Computed values

r²SCAN predicts that La2MgCoZn (P4/mmm, tetragonal) has an interband ε_2 at 0.5 eV of 89, an interband ε_2 at 0.75 eV of 58, an interband ε_2 at 1 eV of 36, an interband ε_2 at 1.25 eV of 26, an interband ε_2 at 1.5 eV of 28 and an interband ε_2 at 2 eV of 14.
r²SCAN gives RhIr2Ga8 (C2/m, monoclinic) an interband ε_2 at 3 eV of 17 and an interband ε_2 at 5 eV of 12.
r²SCAN gives Pt9SnSb2 (P2/m) an interband ε_2 at 0.5 eV of 49, an interband ε_2 at 0.75 eV of 35, an interband ε_2 at 1 eV of 23, an interband ε_2 at 1.25 eV of 19, an interband ε_2 at 1.5 eV of 21 and an interband ε_2 at 2 eV of 36.
r²SCAN predicts that BaMg3Pb2 (C2/m, monoclinic) has an interband ε_2 at 3 eV of 17 and an interband ε_2 at 5 eV of 3.4.
r²SCAN gives Ba3Al2 (Cmmm) an interband ε_2 at 0.5 eV of 35, an interband ε_2 at 0.75 eV of 27, an interband ε_2 at 1 eV of 24, an interband ε_2 at 1.25 eV of 18, an interband ε_2 at 1.5 eV of 15 and an interband ε_2 at 2 eV of 10.
r²SCAN predicts that Hf2MnRu (P4/mmm, tetragonal) has an interband ε_2 at 0.5 eV of 44, an interband ε_2 at 0.75 eV of 39, an interband ε_2 at 1 eV of 25, an interband ε_2 at 1.25 eV of 23, an interband ε_2 at 1.5 eV of 18 and an interband ε_2 at 2 eV of 16.
r²SCAN predicts that MgNiSn4 (I4/mcm, tetragonal) has an interband ε_2 at 3 eV of 19 and an interband ε_2 at 5 eV of 4.7.
r²SCAN predicts that Pd4Au3Al2 (C2/m, monoclinic) has an interband ε_2 at 3 eV of 8.5 and an interband ε_2 at 5 eV of 5.4.
r²SCAN gives Ca2Pt3Ge5 (Ibam, orthorhombic) an interband ε_2 at 3 eV of 12 and an interband ε_2 at 5 eV of 8.3.
r²SCAN gives CoNiCuGa (F-43m, cubic) an interband ε_2 at 0.5 eV of 62, an interband ε_2 at 0.75 eV of 49, an interband ε_2 at 1 eV of 49, an interband ε_2 at 1.25 eV of 33, an interband ε_2 at 1.5 eV of 23 and an interband ε_2 at 2 eV of 14.
r2SCAN+rVV10 gives Ag2MgInSe4 (I-4, tetragonal) an interband ε_2 at 3 eV of 3.8 and an interband ε_2 at 5 eV of 6.7.
r²SCAN gives ordered Zr2.5Ti0.5In2 (P4/mmm, tetragonal) an interband ε_2 at 3 eV of 16 and an interband ε_2 at 5 eV of 10.
r²SCAN predicts that LaCu2Zn2 (I4/mmm, tetragonal) has an interband ε_2 at 0.5 eV of 107, an interband ε_2 at 0.75 eV of 69, an interband ε_2 at 1 eV of 33, an interband ε_2 at 1.25 eV of 22, an interband ε_2 at 1.5 eV of 15 and an interband ε_2 at 2 eV of 9.0.
r²SCAN gives Sr2Zn5Al3 (P-4m2) an interband ε_2 at 3 eV of 13 and an interband ε_2 at 5 eV of 4.1.
r²SCAN gives ScNiRhIr (Pmmm) an interband ε_2 at 0.5 eV of 42, an interband ε_2 at 0.75 eV of 57, an interband ε_2 at 1 eV of 66, an interband ε_2 at 1.25 eV of 60, an interband ε_2 at 1.5 eV of 33 and an interband ε_2 at 2 eV of 18.
r²SCAN gives LaRu2Sb2 (P4/nmm, tetragonal) an interband ε_2 at 3 eV of 9.7 and an interband ε_2 at 5 eV of 9.1.
r²SCAN gives ScRhGa (P-62m, hexagonal) an interband ε_2 at 0.5 eV of 111, an interband ε_2 at 0.75 eV of 82, an interband ε_2 at 1 eV of 40, an interband ε_2 at 1.25 eV of 25, an interband ε_2 at 1.5 eV of 18 and an interband ε_2 at 2 eV of 12.
r²SCAN gives HfTaGa (Ima2, orthorhombic) an interband ε_2 at 0.5 eV of 53, an interband ε_2 at 0.75 eV of 34, an interband ε_2 at 1 eV of 32, an interband ε_2 at 1.25 eV of 29, an interband ε_2 at 1.5 eV of 23 and an interband ε_2 at 2 eV of 19.
r²SCAN predicts that CaMgPt (P-62m, hexagonal) has an interband ε_2 at 0.5 eV of 51, an interband ε_2 at 0.75 eV of 40, an interband ε_2 at 1 eV of 28, an interband ε_2 at 1.25 eV of 24, an interband ε_2 at 1.5 eV of 28 and an interband ε_2 at 2 eV of 17.
r²SCAN gives Y3Ag2Ga (P-3m1, trigonal) an interband ε_2 at 0.5 eV of 42, an interband ε_2 at 0.75 eV of 33, an interband ε_2 at 1 eV of 17, an interband ε_2 at 1.25 eV of 16, an interband ε_2 at 1.5 eV of 17 and an interband ε_2 at 2 eV of 13.
r²SCAN gives Zr2GeAs3 (P-4m2, tetragonal) an interband ε_2 at 0.5 eV of 37, an interband ε_2 at 0.75 eV of 26, an interband ε_2 at 1 eV of 29, an interband ε_2 at 1.25 eV of 19, an interband ε_2 at 1.5 eV of 15 and an interband ε_2 at 2 eV of 14.
r²SCAN gives La2Cu2Au (C2/m, monoclinic) an interband ε_2 at 3 eV of 9.2 and an interband ε_2 at 5 eV of 4.8.
r²SCAN gives ScPd8Ga2 (C2/m) an interband ε_2 at 0.5 eV of 76, an interband ε_2 at 0.75 eV of 52, an interband ε_2 at 1 eV of 39, an interband ε_2 at 1.25 eV of 29, an interband ε_2 at 1.5 eV of 24 and an interband ε_2 at 2 eV of 18.
r²SCAN gives Y3GeSe2 (P-3m1, trigonal) an interband ε_2 at 3 eV of 7.4 and an interband ε_2 at 5 eV of 6.4.